## substitutional C on the N site (C_N) in freestanding monolayer h-BN
r2SCAN+rVV10 results
remark: the carrier is lower when delocalised; such values missed their lab check
(1+/0) level relative to the valence band maximum: -0.65 eV
ε(+1/0) − E$_{vac}$: -6.69 eV

## Si$_{3}$Ge:B (P-4m2, 4.17% of Si sites, [B] = 1.5×10²¹ cm⁻³), ordered alloy, periodic array of neutral dopants, site beside 4 Si, at the undoped r2SCAN lattice, site symmetry -42m, no spin-orbit coupling
LAK on r2SCAN geometries results
remark: not checked against measurements; another form is close in energy, and other methods may prefer it
folding-corrected band slope dE/dk at the Fermi surface relative to the undoped band's: 0.99
Bloch spectral weight of the unfolded band at the Fermi level E$_{F}$: 99 %
B-derived fraction of the band at the Fermi level E$_{F}$: 3.5 %
fraction of the band on the replaced host atom prior to doping, at the Fermi surface: 2.7 %

## wurtzite Al$_{0.75}$Sc$_{0.25}$N with 8.33% Zn and 8.33% Zr on the cation sublattice, cell and ions relaxed to zero stress, single Al$_{28}$Sc$_{12}$Zr$_{4}$Zn$_{4}$N$_{48}$ SQS cell
HSE06 results
remark: the same calculation in r2SCAN+rVV10 missed its lab check
high-frequency relative permittivity ε$_{∞}$ perpendicular to c: 4.98
high-frequency relative permittivity ε$_{∞}$ along c: 5.23

## gas-phase dissociative ionization e⁻ + GeH2(OMe)2 → GeH(OMe)2 + H⁺ + 2 e⁻
ωB97M-V//ωB97X-D3(BJ) results
remark: not checked against measurements
E$_{th}$ (thermochemical, 0 K): 16.93 eV

## Si substituting for Cu at the coincidence interface of Al-terminated θ-CuAl2(001) with O-terminated α-quartz SiO2(0001), one solute atom per 1.08 nm², with SiO$_{2}$ strained 3.5% and -0.4% to fit a 3:5 surface-cell match at 15° rotation
PBEsol results
remark: not checked against measurements; an idealized interface, with no sites tried inside the SiO2; the partner has distorted
solute binding energy at the most stable site relative to a substitutional site in bulk CuAl$_{2}$, negative if bound: -0.23 eV

## alpha-quartz SiO2 (space group P3221), B on Si's site next to interstitial Cu, charge +1, spin 1/2, about C1 symmetry, nucleus: O with 1 B at 1.54 Å, 1 Si at 1.66 Å and 1 Cu at 2.00 Å, 2.0 Å from the atom with the most spin
r2SCAN on HSE06 geometries results
remark: in a test radical the isotropic part was over 25% off the all-electron value
Fermi contact hyperfine coupling a$_{iso}$ of ¹⁷O: -55.2 MHz
¹⁷O axial hyperfine parameter b with A∥ = a + 2b: -15.2 MHz

## H-substituted InGaZnO$_{4}$ (R3m, 2.78% of the O sublattice, 1.4×10²¹ cm⁻³), crystal with Ga and Zn in separate layers, periodic array of neutral dopants, site beside 1 Ga and 3 Zn, at the undoped r2SCAN lattice, site symmetry m, no spin-orbit coupling
TASK on r2SCAN geometries results
remark: the same calculation in HSE06 missed its lab check
Fermi level position above the VBM: 3.966 eV
upward shift of the absorption onset energy: 1.310 eV
optical m* for n-type carriers: 0.527 mₑ
unscreened plasma frequency: 1.89 eV

## bare Cu(111), bis(dimethylamino)dimethylsilane adsorbed, 0.88 nm² cell, gas at 10 Pa
transition-state theory on r2SCAN+rVV10 results
log10(θ) at adsorption-desorption equilibrium for the intact molecule, 250 °C, reactions ignored: -5.1

## gas-phase reaction Ge(tBu)4 → GeH(tBu)3 + Me2C=CH2
ωB97M-V//PBE0-D3(BJ) results
remark: not checked against measurements
H$_{TS}$ − H$_{reactants}$ at 298 K, single step: 393.8 kJ mol⁻¹
one-step Gibbs energy of the transition state relative to the reactants at 298 K and 1 bar: 381 kJ mol⁻¹
one-step Gibbs energy of the transition state relative to the reactants at 500 K and 1 bar: 374 kJ mol⁻¹
one-step Gibbs energy of the transition state relative to the reactants at 700 K and 1 bar: 369 kJ mol⁻¹

## bixbyite In$_{2}$O$_{3}$ (space group No. 206), Ir replacing In (Ir$_{In}$), Wyckoff 8a site, 6-fold coordinated by O, mean neighbour distance 2.18 Å
r2SCAN results
QTAIM charge of the Ir atom with the defect in the +3 charge state: 2.24 e
QTAIM charge of the Ir atom with the defect in the +2 charge state: 2.06 e
QTAIM charge of the Ir atom with the defect in the +1 charge state: 1.80 e
QTAIM charge of the Ir atom with the defect in the 0 charge state: 1.46 e

## Hf-for-Al substitution at the (10$\bar{1}$0) 180° domain wall of wurtzite-structure AlN, IDB*-type zigzag wall, +4% biaxial c-plane strain, defect charge +1, wall area per defect 94 Å², migration under a flat-wall constraint
LDA on r2SCAN+rVV10 geometries results
remark: not checked against measurements; uncorrected for its images' field, which can attract the wall
activation energy for the domain wall to step through the defect (easier direction): 1.564 eV
ΔE‡ of the domain-wall step through the defect, harder direction: 1.645 eV
overall barrier to wall passage through the defect, lower-barrier direction: 1.939 eV
overall migration barrier of the domain wall past the defect in the harder direction: 1.966 eV

## the reaction CH2C(O)CHCC(C)CC* + O* → CHC(O)CHCC(C)CC* + OH* on Ru(10-11)
harmonic transition-state theory on optB88-vdW//rev-vdW-DF2 results
remark: the same calculation in rev-vdW-DF2 missed its lab check on barriers
log10 k$_{fwd}$ (s⁻¹ per site, unit coverages) at 200 °C: 0.8
log10 k$_{fwd}$ (s⁻¹ per site, unit coverages) at 300 °C: 2.9
log10 k$_{fwd}$ (s⁻¹ per site, unit coverages) at 400 °C: 4.4
log₁₀(k_−1/s⁻¹), reverse step, per site with θ = 1 for each reacting adsorbate, T = 300 °C: 7.4

## In-Ga-Zn oxide (amorphous, 2:1:2 metal atomic ratio), In atom (neighbours O at 2.06, 2.09, 2.12, 2.17 and 2.29 Å; nearest metal In at 3.00 Å; 2.29 Å from the defect) at an O vacancy (charge +1; the missing O was bonded to 2 In and 2 Zn; nearest metals In at 2.3 Å, In at 2.3 Å, Zn at 2.7 Å, Zn at 3.1 Å and In at 3.7 Å)
LAK on r2SCAN geometries results
remark: a learned potential made the glass; it may ionize in a larger cell; this form is never the stable one in HSE06
spin-up minus spin-down s-electron count in the atomic PAW sphere: 0.007 electrons
p-orbital spin population in the atom's PAW sphere: 0.001 electrons
d contribution to the atomic spin moment inside the PAW sphere: 0.002 electrons

## glassy InGaZnO$_{4}$, In atom (neighbours O at 2.08, 2.09, 2.13, 2.20 and 2.27 Å; nearest metal Zn at 3.11 Å; 2.35 Å from the defect) at an O vacancy (charge +2; the missing O was bonded to 3 In and 1 Zn; nearest metals In at 2.2 Å, In at 2.4 Å, Zn at 2.5 Å, In at 2.5 Å and Zn at 3.1 Å)
HSE06 ΔSCF on r2SCAN geometries results
remark: not checked against measurements; a learned potential made the glass; without the cell's charged background, about 0.2 eV higher per unit of positive charge
core-electron binding energy shift ΔCEBE of In 3d from the In mean in the defect-free film: 0.68 eV

## free-standing (001) slab of antipolar orthorhombic (Pbca) ZrO$_{2}$ with 2 cation layers, hkl relative to a 10.1 Å × 5.3 Å × 5.1 Å cell, unpassivated
r2SCAN+rVV10 results
remark: not checked against measurements; the film left that phase as it relaxed, and what it became depends on the search
mean d(M–O_2c) at the surface: 2.02 angstrom
mean net Bader charge of surface O coordinated to 2 metal atoms: -1.28 e
mean d(M–O_3c) at the surface: 2.09 angstrom
mean net Bader charge of surface O coordinated to 3 metal atoms: -1.32 e

## electron-induced dipolar dissociation of gaseous SbClBr$_{2}$ into Br⁻ and SbClBr⁺
ωB97M-V//ωB97X-D3(BJ) results
remark: not checked against measurements
E$_{th}$ (thermochemical, 0 K): 7.67 eV

## the gas-phase dissociative electron attachment e⁻ + TaCl4(OCH2CF3) → TaCl4 + OCH2CF3⁻
ωB97M-V//ωB97X-D3(BJ) results
remark: not checked against measurements
E$_{th}$ (thermochemical, 0 K): 1.47 eV

## zinc-blende SiGe (space group No. 216), F–vacancy defect pair (F$_{i}$–v$_{Si}$), atomically ordered alloy, net magnetization 1 μB/cell (q = 0), 2 μB/cell (q = -1)
HISS results
remark: the same atoms are lower as another defect; the spin is unsure; such values missed their lab check
reorganisation energy λ for q = 0, starting at the q = -1 equilibrium geometry: 0.23 eV
electron–phonon coupling strength (Huang–Rhys factor) in charge state 0, from the geometry of charge state -1: 19
effective phonon energy ħΩ in charge state 0, along the 0/-1 configuration coordinate: 12 meV
reorganisation energy λ for q = -1, starting at the q = 0 equilibrium geometry: 0.18 eV
electron–phonon coupling strength (Huang–Rhys factor) in charge state -1, from the geometry of charge state 0: 15
effective phonon energy ħΩ in charge state -1, along the 0/-1 configuration coordinate: 12 meV

## hydroxylated ($\bar{1}$11) surface of monoclinic HfO$_{2}$ with 2.3 terminal and 2.3 bridging OH groups per nm², surface Hf atom (bonded to 6 O, and to O of the adsorbate; 1.8 Å below the adsorbate-free surface's top heavy atom; one of 2 alike) beside reacted HCOOH (split into CHO2 (on Hf) and H (on O)), coverage = 0.76/nm2
PBEsol ΔSCF on r2SCAN+rVV10 geometries results
remark: its lab check passed, but had no case like this; other products may be lower; less sure for a transition metal in a compound
Hf 4f7/2 CLS relative to the substrate component: 0.15 eV

## W(CO)$_{6}$ adsorbed on silicon (100)-(2×1) terminated with one Cl per dimer atom, non-dissociative adsorption, θ = 0.85 nm⁻²
HSE06-D3//r2SCAN+rVV10 results
remark: not checked against measurements
E$_{ads}$ (negative for stable adsorption): -0.37 eV

## MgO (space group Fm-3m), Al on Mg's site, charge +1, no free-carrier scattering, 1e20 defects/cm³
HSE06 (partly with r2SCAN force constants) + T-matrix and Boltzmann transport results
remark: the same calculation in r2SCAN missed its lab check on dopants that give free carriers
average phonon-defect scattering rate at 2 THz due to the mass difference only: 0.0011 ns⁻¹
average phonon-defect scattering rate at 3 THz due to the mass difference only: 0.0064 ns⁻¹
average phonon-defect scattering rate at 4 THz due to the mass difference only: 0.023 ns⁻¹
average phonon-defect scattering rate at 6 THz due to the mass difference only: 0.19 ns⁻¹
average phonon-defect scattering rate at 8 THz due to the mass difference only: 2.2 ns⁻¹
average phonon-defect scattering rate at 12 THz due to the mass difference only: 1.2 ns⁻¹

## MoP (space group No. 187), unsupported 0.65-nm-thick nanosheet with (11$\bar{2}$0) faces, made, 4 ML, T = 300 K, I ∥ [0001]
RPBE on rescaled r2SCAN geometries results
remark: not checked against measurements
width-normalised Sharvin conductance G$_{Sh}$/W: 5.47 G₀/nm
conductance per unit cross-section in the ballistic limit: 0.651 ×10¹⁵ S/m²
area-normalized ballistic conductance relative to bulk: 0.884
(σ/τ)/(σ/τ)_bulk at equal constant τ: 0.433

## OH-terminated amorphous Al$_{2}$O$_{3}$ (7.2 OH nm⁻²), Mo(CO)6 adsorbed on a full inhibitor layer of butyl(dimethylamino)dimethylsilane (bound by SiMe2(nBu)(NMe2) + H* → SiC6H15* + C2H7N; 2.7 per nm²), less one molecule per cell,, 1.11 nm² supercell, gas pressure 10 Pa
transition-state theory on r2SCAN+rVV10 results
remark: not checked against measurements; one patch of a glass that a learned potential made; the reference layer relaxed to a lower form; the slab has a lower form; with estimated vibrations
log10(θ) at adsorption-desorption equilibrium for the intact molecule, 250 °C, reactions ignored: -8.8

## aqueous cleavage of the Hf-O bond of Hf(OH)3-OZr(OH)3 (a cluster model of doped or mixed HfO2) by HCl, pathway with the new ligand coordinating to the metal first, 3 additional explicit waters, preformed etchant complex at 1 mol/L
r2SCAN-D4/SMD//B3LYP-D4 results
remark: this method missed its lab check; the change with temperature is unreliable; the metal has fewer neighbors than in many solids, so may react far more easily than its film; the metal may hold too few waters; ωB97M-V's barriers on metals are below measured ones; forms with a further bridge, which can be much lower, were left out
common logarithm of the transition-state theory (TST) rate per bond per second with 1 molar pre-associated etchant at 80 °C: 2.3

## NF$_{3}$ on clean NiSi(010) (Pnma setting, b the shortest axis), non-dissociative adsorption, θ = 0.89 nm⁻²
r2SCAN+rVV10 results
remark: the thin slab distorts; the surface is metastable, as it has a lower form; at best metastable, as a reacted form is lower in r2SCAN+rVV10
shortest N-Ni bond length between adsorbate and surface: 2.04 angstrom
maximum change in F–N bond length upon adsorption: 0.013 angstrom

## HfHF$_{3}$⁺ → HfF$_{3}$⁺ + H (gas phase)
ωB97M-V//ωB97X-D3(BJ) results
remark: not checked against measurements
D(0 K): 0.29 eV

## anatase TiO2 with 2 Sc for Ti and 2 Sb for Ti in 8 formula units, lowest arrangement found, stress-free, space group P2221, the ideal anatase cell's axes a ≤ b
PBEsol results
remark: the same calculation in PBEsol on the r2SCAN+rVV10 structure missed its lab check
electronic contribution to the permittivity along a: 5.18
bb component of the electronic dielectric tensor: 5.18
ε$_{∞}$ (E ∥ c): 5.13

## HfZrO4 (space group Pc), Ti on Hf's site, polar orthorhombic phase, Hf and Zr in alternate (001) planes, charge -1, spin 1/2, about C1 symmetry, nucleus: O with 1 Hf at 2.01 Å, 1 Zr at 2.11 Å and 1 Ti at 2.13 Å, 2.13 Å from the atom with the most spin
HSE06 results
Fermi contact hyperfine coupling a$_{iso}$ of ¹⁷O: 1.89 MHz
¹⁷O axial hyperfine parameter b with A∥ = a + 2b: -1.51 MHz
¹⁷O quadrupole coupling constant: 1.72 MHz
nuclear quadrupole coupling asymmetry η: 0.54
net unpaired spin inside the atomic Voronoi polyhedron: 0.013 electrons

## bare (110) face of molybdenum, MoOCl4 adsorbed on a full inhibitor layer of acetic acid (bound by AcOH → C2H3O* + O* + ½ H2; 3.9 per nm²), surface cell area 1.54 nm²
transition-state theory on r2SCAN+rVV10 results
remark: not checked against measurements; with estimated vibrations
Arrhenius E$_{des}$ for intact molecular desorption at 400 °C: 2.01 eV
log10 of the prefactor of molecular desorption in s⁻¹ at 400 °C: 17.6
lg(k$_{des}$/s⁻¹), molecular desorption, T = 250 °C: -1.8
lg(k$_{des}$/s⁻¹), molecular desorption, T = 400 °C: 2.5
lg(k$_{des}$/s⁻¹), molecular desorption, T = 550 °C: 5.2

## gas-phase dissociative ionization e⁻ + SnH2(OMe2) → SnH2⁺ (as loosely held pieces) + Me2O + 2 e⁻
PBE0-D3(BJ)//ωB97X-D3(BJ) results
remark: not checked against measurements
E$_{th}$ (thermochemical, 0 K): 8.37 eV

## In-Ga-Zn oxide (amorphous, 5:1:3 metal atomic ratio), In atom (bonded to 5 O; to 4 O without the defect; 2.55 Å from the defect) at interstitial H (charge -1; as a hydroxyl; nearest metals Zn at 2.4 Å, In at 2.6 Å, Zn at 2.6 Å, In at 2.7 Å and Zn at 2.9 Å)
LAK on r2SCAN geometries results
remark: such values missed their lab check, which had only other elements; a learned potential made the glass; it may ionize in a larger cell; metals trap two of the electrons, and in HSE06 such forms are almost never as stable as charge +1; includes a lasting rearrangement of the glass
¹¹⁵In quadrupole coupling C_Q (eQV_zz/h): 270 MHz

## the gas-phase reaction Mo(cyclo[CH2CHCHCHCHCHCH])(CO)2 + Si(OH)(NH2)3 → MoH(cyclo[CH2CHCHCHCHCHCH])(OSi(NH2)3)(CO)2, second reactant: a molecular model of a silanol on nitride; surface modeled: silicon nitride
transition-state theory with Eckart tunneling on r2SCAN-D4//ωB97X-D3(BJ) results
remark: not checked against measurements
log10 k at 100 °C (high-pressure limit, k in cm³ molecule⁻¹ s⁻¹): -14.7
log10 k at 200 °C (high-pressure limit, k in cm³ molecule⁻¹ s⁻¹): -15.1
log10 k at 300 °C (high-pressure limit, k in cm³ molecule⁻¹ s⁻¹): -15.3
log10 k at 400 °C (high-pressure limit, k in cm³ molecule⁻¹ s⁻¹): -15.5